AgGaZn5 [P4/mmm]
functional: DFT-LDA
remark: doubtful
density of states within about 0.2 eV of the Fermi level: 0.303 states/eV per atom

Ni5Al3 [Im-3m, no. 229]
functional: PBEsol+SOC
density of states within about 0.2 eV of the Fermi level: 0.586 states/eV per atom

manganese thiogallate [P-3m1, no. 164]
functional: DFT-LDA
remark: not the ground state
density of states within about 0.2 eV of the Fermi level: 0.236 states/eV per atom
spin polarisation near the Fermi level: 37.84 %
largest spin moment on one atom: 4.106 μB

Sc2Co3Ga [R-3m, no. 166], -1% [1-100] uniaxial strain
functional: DFT (r2SCAN)
density of states within about 0.2 eV of the Fermi level: 1.162 states/eV per atom
energy relative to the unstrained cell: 0.841 meV/atom
uniaxial stress, positive in tension: -1.886 GPa

Ca2BiSb2 [Immm, no. 71], +1.2% equibiaxial strain in (100)
functional: rMS-RPBEl
density of states within about 0.2 eV of the Fermi level: 0.421 states/eV per atom
energy relative to the unstrained cell: 1.695 meV/atom
mean in-plane stress, positive in tension: 0.665 GPa

Sc2N [P-3m1, no. 164]
functional: r²SCAN+rVV10
density of states within about 0.2 eV of the Fermi level: 0.884 states/eV per atom
mean Fermi velocity: 2.501 10⁵ m/s

Y2LuGaN [P4/mmm, no. 123], lattice parameters set to Y2ScGaN values
functional: r²SCAN+SOC
density of states within about 0.2 eV of the Fermi level: 0.379 states/eV per atom

TaWMoP3 [R3, no. 146]
functional: vdW-DF-cx
density of states within about 0.2 eV of the Fermi level: 0.494 states/eV per atom

NbPt2 [I4/mmm, no. 139]
functional: hybrid DFT (HSE06)
density of states within about 0.2 eV of the Fermi level: 0.341 states/eV per atom
mean Fermi velocity: 6.159 10⁵ m/s

Ti4Al3 [I4/mmm]
functional: rSCAN
density of states within about 0.2 eV of the Fermi level: 0.995 states/eV per atom

ScGe [Cmcm]
functional: BEEF-vdW
density of states within about 0.2 eV of the Fermi level: 0.527 states/eV per atom
mean Fermi velocity: 4.306 10⁵ m/s

Sc2PdAu [Fm-3m, no. 225]
functional: LDA (VWN)
density of states within about 0.2 eV of the Fermi level: 0.818 states/eV per atom
mean Fermi velocity: 4.995 10⁵ m/s

TiMoSe3Te [P3m1, no. 156]
functional: TM
density of states within about 0.2 eV of the Fermi level: 0.348 states/eV per atom

In4AlN2As3 [R3m]
functional: WC
density of states within about 0.2 eV of the Fermi level: 0.118 states/eV per atom

iron [Fm-3m, no. 225]
functional: vdW-DF2
remark: doubtful
density of states within about 0.2 eV of the Fermi level: 1.926 states/eV per atom
mean Fermi velocity: 3.357 10⁵ m/s

ordered RhCd0.5Zn1.5 [Cmmm, no. 65]
functional: r²SCAN+D3(BJ)
density of states within about 0.2 eV of the Fermi level: 0.312 states/eV per atom

TiVGe [I4/mmm, no. 139], +1% [100] uniaxial strain
functional: DFT (r2SCAN)
density of states within about 0.2 eV of the Fermi level: 0.518 states/eV per atom
energy relative to the unstrained cell: 0.185 meV/atom
uniaxial stress, positive in tension: 0.444 GPa